compound  case  functional  remark  result
H-Si(110) surface with each top Si atom singly terminated  etch step (*Si)(*SiH)SiF2 + HF(g) → (*Si)SiF3 + *SiH2 (HF breaking the Si-Si chain bond; once the site has reacted with 1 HF), in-plane cell area of 1.25 nm²  r2SCAN+rVV10  this method missed its lab check on barriers  activation barrier (from the adsorbed state) 1.17 eV; transition-state energy (relative to the separated reactants) 0.90 eV; reverse barrier 1.67 eV
iPrOH adsorbed on chlorinated monoclinic HfO2(-111), with 2.3 terminal Cl and 6.9 bridging Cl per nm²  coverage 0.76 per nm², intact  r2SCAN+rVV10  -  shortest bond from adsorbate O to surface Hf 2.41 Å; shortest hydrogen bond (O-H···Cl, from the adsorbate's H to the acceptor) 2.19 Å; largest change in C-O bond length on adsorption 0.028 Å; largest change in O-H bond length on adsorption 0.019 Å
(0001)-oriented wurtzite AlN between shorted (111)-oriented iridium electrodes  tFE = 8 cation layers, Ir (FCC) strained to match the FE, single domain, abrupt metal/FE interfaces  PBEsol on r2SCAN+rVV10 geometries  the same calculation in HSE06 missed its lab check  electron barrier (interface that the polarization points away from) 2.70 eV; electron barrier (interface that the polarization points toward) 2.90 eV; hole barrier (interface that the polarization points away from) 1.53 eV; hole barrier (interface that the polarization points toward) 1.33 eV
bare (110) face of tungsten  reaction HfCp(OMe)3 → Hf(C5H5)(OMe)2* + OMe* (HfCp(OMe)3 = (cyclopentadienyl)trimethoxohafnium) at a full inhibitor layer of bis(dimethylamino)dimethylsilane (bound by SiMe2(NMe2)2 → SiC4H12N* + C2H6N*; 1.3 per nm²), in-plane cell area 1.48 nm², pressure of the gas 10 Pa  transition-state theory on rev-vdW-DF2//r2SCAN+rVV10  not checked against measurements; a spectator ligand has slipped on or left its metal; an unconfirmed saddle; the inhibitors move aside, over an unknown barrier; the product can fall back, so it assumes a further step that takes 1 s; with estimated vibrations  log10 of the net rate per site in s⁻¹, ignoring competing reactions (150 °C) -34.9; log10 of the net rate per site in s⁻¹, ignoring competing reactions (250 °C) -31.9; log10 of the net rate per site in s⁻¹, ignoring competing reactions (350 °C) -29.8